| Compound | Space group | Case | Method | Remark | Result |
|---|---|---|---|---|---|
| Co2PdGeSi2 | P4/mmm, no. 123 | - | MS0 | doubtful: it includes the strain energy of another functional's geometry | energy of formation -0.2 eV/atom |
| Pb2Hf2ZrO8 | C2/m, no. 12 | at 5 GPa | r2SCAN meta-GGA | doubtful | mean electron mass 2.36 m_e |
| HfW2Sn | P2_1/m, no. 11 | - | PET-OMat-S (machine-learned potential) | without LO-TO splitting | top optical phonon 222 cm-1 |
| PtZrTiSe6 | Cm, no. 8 | - | PBEsol+DMFT | - | largest lasting moment of a d shell in the paramagnet 0.035 μB; largest instantaneous moment of a d shell 1.452 μB |
| GdCoAl5 | P4/mmm, no. 123 | - | DFT (PBEsol) | - | transverse speed of sound in a polycrystal 3.892 km/s; elastic Debye temperature 498.0 K |
| TiCuB | P-3m1, no. 164 | - | AM05 | - | calculated band gap 0.0 eV |
| C31H19N3 | Cc, no. 9 | at 3 GPa | RS-DDH | - | calculated smallest direct gap 3.716 eV |
| Li2RaPbSe4 | I-42m, no. 121 | - | MS0 | - | calculated smallest direct gap 1.281 eV |